Calculated properties

## WCrFeAl (space group F-43m, No. 216)
r2SCAN results
unscreened free-carrier plasma energy ħω_p: 2.46 eV
lowest bulk plasmon energy: 22.33 eV
solar absorptance α_s (opaque): 44 %
luminous transmittance of a 10 nm thick film: 14 %
mean imaginary part of the interband dielectric function from 800 to 2500 nm: 32

## YZn3Ga2 (space group Immm, No. 71)
r2SCAN results
unscreened free-carrier plasma energy ħω_p: 3.84 eV
lowest of the three principal unscreened plasma energies: 3.39 eV
lowest bulk plasmon energy: 13.85 eV
−ε′/ε″ (633 nm): 0.05
solar absorptance α_s (opaque): 37 %
luminous transmittance of a 10 nm thick film: 12 %

## Sc3Ag2Au (space group P4/mmm, No. 123)
r2SCAN results
unscreened free-carrier plasma energy ħω_p: 5.22 eV
lowest of the three principal unscreened plasma energies: 4.83 eV
lowest bulk plasmon energy: 11.18 eV
−ε′/ε″ (633 nm): 0.46
solar absorptance α_s (opaque): 41 %
luminous transmittance of a 10 nm thick film: 56 %

## Y5SiSe4 (space group I4/m, No. 87)
r2SCAN results
unscreened free-carrier plasma energy ħω_p: 4.61 eV
lowest of the three principal unscreened plasma energies: 4.36 eV
lowest bulk plasmon energy: 1.70 eV
width of the transparent region above the plasmon frequency: 0.00 eV
solar absorptance α_s (opaque): 52 %
luminous transmittance of a 10 nm thick film: 60 %

## Sc6Cu5 (space group Immm, No. 71)
r2SCAN results
unscreened free-carrier plasma energy ħω_p: 3.16 eV
lowest of the three principal unscreened plasma energies: 2.09 eV
lowest bulk plasmon energy: 12.94 eV
−ε′/ε″ (633 nm): 0.39
solar absorptance α_s (opaque): 41 %
luminous transmittance of a 10 nm thick film: 47 %

## Ti4C2BiSb (space group P-6m2, No. 187)
r2SCAN results
unscreened free-carrier plasma energy ħω_p: 4.83 eV
lowest of the three principal unscreened plasma energies: 2.63 eV
lowest bulk plasmon energy: 16.45 eV
−ε′/ε″ (633 nm): 0.23
solar absorptance α_s (opaque): 42 %
luminous transmittance of a 10 nm thick film: 31 %

## Ta4SiC2As (space group P-6m2)
r2SCAN results
unscreened free-carrier plasma energy ħω_p: 4.23 eV
lowest of the three principal unscreened plasma energies: 4.08 eV
lowest bulk plasmon energy: 22.06 eV
solar absorptance α_s (opaque): 43 %
luminous transmittance of a 10 nm thick film: 23 %
hyperbolic window width: 0.00 eV

## LaY5Au6 (space group Cmmm, No. 65)
r2SCAN results
unscreened free-carrier plasma energy ħω_p: 4.50 eV
lowest bulk plasmon energy: 11.99 eV
−ε′/ε″ (633 nm): 0.41
solar absorptance α_s (opaque): 38 %
luminous transmittance of a 10 nm thick film: 45 %
hyperbolic window width: 0.00 eV

## Ca2CuZn7 (space group P-4m2, No. 115)
r2SCAN results
unscreened free-carrier plasma energy ħω_p: 6.75 eV
lowest of the three principal unscreened plasma energies: 5.71 eV
lowest bulk plasmon energy: 11.11 eV
−ε′/ε″ (633 nm): 2.2
solar absorptance α_s (opaque): 19 %
luminous transmittance of a 10 nm thick film: 38 %

## Mn (space group Cmcm)
r2SCAN results
unscreened free-carrier plasma energy ħω_p: 4.44 eV
lowest of the three principal unscreened plasma energies: 3.47 eV
lowest bulk plasmon energy: 14.54 eV
solar absorptance α_s (opaque): 46 %
luminous transmittance of a 10 nm thick film: 32 %
hyperbolic window width: 0.00 eV

## Ba4PdAu2 (space group C2/m)
r2SCAN results
unscreened free-carrier plasma energy ħω_p: 2.31 eV
lowest of the three principal unscreened plasma energies: 2.08 eV
lowest bulk plasmon energy: 7.00 eV
−ε′/ε″ (633 nm): 0.52
solar absorptance α_s (opaque): 50 %
luminous transmittance of a 10 nm thick film: 55 %

## RhZnGa2 (space group Cmcm)
r2SCAN results
unscreened free-carrier plasma energy ħω_p: 5.61 eV
lowest of the three principal unscreened plasma energies: 4.08 eV
lowest bulk plasmon energy: 16.23 eV
−ε′/ε″ (633 nm): 0.13
solar absorptance α_s (opaque): 42 %
luminous transmittance of a 10 nm thick film: 30 %

## Y3Mg2Au3Zn (space group Amm2, No. 38)
r2SCAN results
unscreened free-carrier plasma energy ħω_p: 3.90 eV
lowest of the three principal unscreened plasma energies: 3.11 eV
lowest bulk plasmon energy: 12.23 eV
−ε′/ε″ (633 nm): 0.20
solar absorptance α_s (opaque): 37 %
luminous transmittance of a 10 nm thick film: 25 %

## Nb3Pd2Cu (space group P4/mmm, No. 123)
r2SCAN results
unscreened free-carrier plasma energy ħω_p: 5.93 eV
lowest of the three principal unscreened plasma energies: 4.94 eV
lowest bulk plasmon energy: 12.85 eV
−ε′/ε″ (633 nm): 0.69
solar absorptance α_s (opaque): 32 %
luminous transmittance of a 10 nm thick film: 25 %

## Ta5Sb4 (space group I4/m, No. 87)
r2SCAN results
unscreened free-carrier plasma energy ħω_p: 2.89 eV
lowest of the three principal unscreened plasma energies: 2.77 eV
lowest bulk plasmon energy: 19.38 eV
solar absorptance α_s (opaque): 47 %
luminous transmittance of a 10 nm thick film: 26 %
hyperbolic window width: 0.00 eV

## Y2InGe (space group P2_1/m, No. 11)
r2SCAN results
unscreened free-carrier plasma energy ħω_p: 3.26 eV
lowest of the three principal unscreened plasma energies: 1.98 eV
lowest bulk plasmon energy: 13.58 eV
solar absorptance α_s (opaque): 53 %
luminous transmittance of a 10 nm thick film: 32 %
hyperbolic window width: 0.00 eV

## LaIr2Al3 (space group P6/mmm, No. 191)
r2SCAN results
unscreened free-carrier plasma energy ħω_p: 4.90 eV
lowest of the three principal unscreened plasma energies: 3.17 eV
lowest bulk plasmon energy: 15.55 eV
−ε′/ε″ (633 nm): 0.39
solar absorptance α_s (opaque): 41 %
luminous transmittance of a 10 nm thick film: 37 %

## Ta2WMn (space group Pmma, No. 51)
r2SCAN results
unscreened free-carrier plasma energy ħω_p: 5.74 eV
lowest of the three principal unscreened plasma energies: 5.12 eV
lowest bulk plasmon energy: 23.03 eV
solar absorptance α_s (opaque): 39 %
luminous transmittance of a 10 nm thick film: 16 %
hyperbolic window width: 0.00 eV

## Pt3Zn (space group Cmmm, No. 65)
r2SCAN results
unscreened free-carrier plasma energy ħω_p: 7.13 eV
lowest of the three principal unscreened plasma energies: 6.33 eV
−ε′/ε″ (633 nm): 0.71
solar absorptance α_s (opaque): 28 %
luminous transmittance of a 10 nm thick film: 25 %
hyperbolic window width: 0.00 eV

## Y3Mg3Ni2 (space group C2/m, No. 12)
r2SCAN results
unscreened free-carrier plasma energy ħω_p: 3.05 eV
lowest of the three principal unscreened plasma energies: 2.66 eV
lowest bulk plasmon energy: 11.89 eV
−ε′/ε″ (633 nm): 0.17
solar absorptance α_s (opaque): 40 %
luminous transmittance of a 10 nm thick film: 28 %

## Mo3CoB3 (space group Cmcm, No. 63)
r2SCAN results
unscreened free-carrier plasma energy ħω_p: 3.20 eV
lowest of the three principal unscreened plasma energies: 2.77 eV
−ε′/ε″ (633 nm): 0.09
solar absorptance α_s (opaque): 38 %
luminous transmittance of a 10 nm thick film: 18 %
hyperbolic window width: 0.00 eV

## Pd9PtBi2 (space group P4/mmm, No. 123)
r2SCAN results
unscreened free-carrier plasma energy ħω_p: 2.59 eV
lowest of the three principal unscreened plasma energies: 2.50 eV
−ε′/ε″ (633 nm): 0.24
solar absorptance α_s (opaque): 33 %
luminous transmittance of a 10 nm thick film: 17 %
hyperbolic window width: 0.00 eV

## Th5Pb3 (space group P6_3/mcm, No. 193)
r2SCAN results
unscreened free-carrier plasma energy ħω_p: 2.79 eV
lowest of the three principal unscreened plasma energies: 2.22 eV
lowest bulk plasmon energy: 12.25 eV
solar absorptance α_s (opaque): 43 %
luminous transmittance of a 10 nm thick film: 21 %
hyperbolic window width: 0.00 eV

## YRu2Ge2 (space group I4/mmm, No. 139)
r2SCAN results
unscreened free-carrier plasma energy ħω_p: 4.32 eV
lowest of the three principal unscreened plasma energies: 3.77 eV
lowest bulk plasmon energy: 17.81 eV
solar absorptance α_s (opaque): 50 %
luminous transmittance of a 10 nm thick film: 30 %
hyperbolic window width: 0.00 eV

## ZrNi5 (space group P6/mmm, No. 191)
r2SCAN results
unscreened free-carrier plasma energy ħω_p: 4.20 eV
lowest of the three principal unscreened plasma energies: 3.92 eV
lowest bulk plasmon energy: 8.99 eV
−ε′/ε″ (633 nm): 0.43
solar absorptance α_s (opaque): 32 %
luminous transmittance of a 10 nm thick film: 20 %

## Sr3Cu2Ge4 (space group C2/m, No. 12)
r2SCAN results
unscreened free-carrier plasma energy ħω_p: 3.25 eV
lowest of the three principal unscreened plasma energies: 1.77 eV
lowest bulk plasmon energy: 12.65 eV
solar absorptance α_s (opaque): 57 %
luminous transmittance of a 10 nm thick film: 35 %
hyperbolic window width: 0.00 eV

## RhTeS (space group P2_1/c, No. 14)
r2SCAN results
unscreened free-carrier plasma energy ħω_p: 2.41 eV
lowest of the three principal unscreened plasma energies: 2.30 eV
lowest bulk plasmon energy: 20.59 eV
solar absorptance α_s (opaque): 52 %
luminous transmittance of a 10 nm thick film: 24 %
hyperbolic window width: 0.00 eV

## Sr2Au4SnSb3 (space group P-4m2, No. 115)
r2SCAN+rVV10 results
unscreened free-carrier plasma energy ħω_p: 3.51 eV
lowest of the three principal unscreened plasma energies: 2.98 eV
lowest bulk plasmon energy: 11.93 eV
solar absorptance α_s (opaque): 46 %
luminous transmittance of a 10 nm thick film: 26 %
hyperbolic window width: 0.00 eV

## LaPt4In6 (space group I-42m)
r2SCAN results
unscreened free-carrier plasma energy ħω_p: 2.74 eV
lowest of the three principal unscreened plasma energies: 2.19 eV
lowest bulk plasmon energy: 11.90 eV
solar absorptance α_s (opaque): 48 %
luminous transmittance of a 10 nm thick film: 15 %
hyperbolic window width: 0.03 eV

## BaHfSb2 (space group R-3m, No. 166)
r2SCAN+rVV10 results
unscreened free-carrier plasma energy ħω_p: 2.24 eV
lowest of the three principal unscreened plasma energies: 1.99 eV
lowest bulk plasmon energy: 12.46 eV
solar absorptance α_s (opaque): 58 %
luminous transmittance of a 10 nm thick film: 44 %
hyperbolic window width: 0.00 eV

## Ti3SnCN (space group P-3m1, No. 164)
r2SCAN results
unscreened free-carrier plasma energy ħω_p: 3.72 eV
lowest of the three principal unscreened plasma energies: 2.48 eV
lowest bulk plasmon energy: 15.72 eV
−ε′/ε″ (633 nm): 0.09
solar absorptance α_s (opaque): 42 %
luminous transmittance of a 10 nm thick film: 27 %

## Ba2ScPd4Sb3 (space group P-4m2, No. 115)
r2SCAN results
unscreened free-carrier plasma energy ħω_p: 3.10 eV
lowest of the three principal unscreened plasma energies: 2.32 eV
lowest bulk plasmon energy: 12.26 eV
−ε′/ε″ (633 nm): 0.01
solar absorptance α_s (opaque): 51 %
luminous transmittance of a 10 nm thick film: 40 %